Calculations on BiHfIrO6 (P-31c) with r2SCAN yield a partial DOS of Bi 6s states at EF per eV and Bi atom of 0.014, a partial DOS of Bi 6p states at EF per eV and Bi atom of 0.074, a partial DOS of Hf 5d states at EF per eV and Hf atom of 0.050, a partial DOS of Ir 5d states at EF per eV and Ir atom of 1.31 and a partial DOS of O 2p states at EF per eV and O atom of 0.16. Calculations on orthorhombic ClF2La (Cmcm) with r2SCAN yield an E_form of -3.9 eV atom⁻¹.